Simulation summary

formula & system & method & remark & initial-state Ga 1s binding-energy shift (relative to its element's mean in the defect-free film) [eV] & initial-state Ga 1s binding-energy shift (relative to the same atom without the defect) [eV] \\
\hline
amorphous oxide of Ga and Zn in the atomic ratio 1:1 & Ga atom (bonded to 5 O; 4.00 Å from the defect) at interstitial H (charge -1; as H on metal; nearest metals Zn at 1.6 Å, Ga at 2.1 Å, Ga at 2.4 Å, Zn at 3.0 Å and Zn at 3.1 Å) & r²SCAN & not checked against measurements; a learned potential made the glass; usually not the lowest form at this charge; without the cell's charged background, about 0.2 eV higher per unit of positive charge; with the core hole its sign may differ & -0.29 & 0.00 \\
amorphous Ga-Zn oxide (Ga:Zn = 1:2) & Ga atom (with a share of the trapped electrons; neighbours O at 1.88, 1.88 and 1.96 Å; nearest metal Zn at 2.37 Å; 1.71 Å from the defect) at an O vacancy (charge 0; the missing O was bonded to 1 Ga and 3 Zn; nearest metals Zn at 1.4 Å, Ga at 1.7 Å, Zn at 2.5 Å, Zn at 2.7 Å and Zn at 2.8 Å) & r²SCAN & not checked against measurements; a learned potential made the glass; with the core hole its sign may differ & -0.10 & 0.09 \\
amorphous indium gallium zinc oxide with an atomic ratio of In:Ga:Zn = 2:1:2 & Ga atom (bonded to 4 O; 3.54 Å from the defect) at an O vacancy (charge +2; the missing O was bonded to 2 In, 1 Ga and 1 Zn; nearest metals Ga at 1.6 Å, Zn at 1.9 Å, In at 2.5 Å, In at 2.7 Å and In at 3.3 Å) & r²SCAN & not checked against measurements; a learned potential made the glass; includes a lasting rearrangement of the glass; without the cell's charged background, about 0.2 eV higher per unit of positive charge; with the core hole its sign may differ & 0.88 & 0.75 \\
amorphous oxide of Ga and Zn in the atomic ratio 5:1 & Ga atom (bonded to 5 O; to 4 O without the defect; 2.47 Å from the defect) at interstitial H (charge -1; as a hydroxyl; nearest metals Zn at 2.5 Å, Ga at 2.5 Å, Ga at 2.5 Å, Ga at 2.6 Å and Ga at 2.8 Å) & r²SCAN & not checked against measurements; a learned potential made the glass; metals trap two of the electrons; includes a lasting rearrangement of the glass; without the cell's charged background, about 0.2 eV higher per unit of positive charge; with the core hole its sign may differ & 0.41 & -0.24 \\
Ga$_2$O$_3$ with an amorphous structure & Ga atom (bonded to 5 O; 3.36 Å from the defect) at interstitial H (charge -1; as H on metal; nearest metals Ga at 1.5 Å, Ga at 2.5 Å, Ga at 2.8 Å, Ga at 3.2 Å and Ga at 3.4 Å) & r²SCAN & not checked against measurements; a learned potential made the glass; usually not the lowest form at this charge; without the cell's charged background, about 0.2 eV higher per unit of positive charge; with the core hole its sign may differ & 0.07 & -0.14 \\
amorphous oxide of In and Ga in the atomic ratio 1:5 & Ga atom (bonded to 5 O; 3.95 Å from the defect) (the higher in shift of 2 such) at an O vacancy holding one H (charge -1; as H on metal; the missing O was bonded to 3 Ga; nearest metals Ga at 1.8 Å, Ga at 1.8 Å, Ga at 2.6 Å, Ga at 3.4 Å and Ga at 3.5 Å) & r²SCAN & not checked against measurements; a learned potential made the glass; metals trap two of the electrons, and in HSE06 such forms are almost never as stable as charge +1; includes a lasting rearrangement of the glass; without the cell's charged background, about 0.2 eV higher per unit of positive charge; with the core hole its sign may differ & 0.59 & 0.18 \\
amorphous indium gallium zinc oxide with an atomic ratio of In:Ga:Zn = 1:2:1 & Ga atom (with a share of the trapped electrons; neighbours O at 1.87, 1.94 and 1.99 Å; nearest metal Ga at 2.57 Å; 1.54 Å from the defect) at an O vacancy (charge 0; the missing O was bonded to 1 In and 2 Ga; nearest metals Ga at 1.4 Å, Ga at 1.5 Å, In at 3.3 Å, In at 3.4 Å and Ga at 3.5 Å) & r²SCAN & not checked against measurements; a learned potential made the glass; includes a lasting rearrangement of the glass; with the core hole its sign may differ & 0.06 & 0.11 \\
amorphous oxide of In and Ga in the atomic ratio 1:2 & Ga atom (with a share of the trapped electrons; neighbours O at 1.86, 1.93 and 2.01 Å; nearest metal Ga at 2.59 Å; 2.78 Å from the defect) at interstitial H (charge -1; as a hydroxyl; nearest metals Ga at 2.5 Å, In at 2.7 Å, Ga at 2.8 Å, Ga at 3.0 Å and In at 3.1 Å) & r²SCAN & not checked against measurements; a learned potential made the glass; metals trap two of the electrons, and in HSE06 such forms are almost never as stable as charge +1; without the cell's charged background, about 0.2 eV higher per unit of positive charge; with the core hole its sign may differ & -0.21 & -0.12 \\